Calculated properties

Calculations on the reaction HfBr4* + H* → HfBr3* + HBr* on Hf/N-terminated HfN(100) with rev-vdW-DF2 (remark: freeing the products takes more than this barrier; a reactant or product has no intact minimum) yield a Hf-Br distance in the transition state (breaking bond) of 3.67 Å, a Br-H distance in the transition state (forming bond) of 1.59 Å, a magnitude of the transition state's imaginary frequency (rigid slab) of 166 cm-1, a net Bader charge on the adsorbate in the transition state of -0.88 e and a zero-point correction to the forward barrier of -0.06 eV.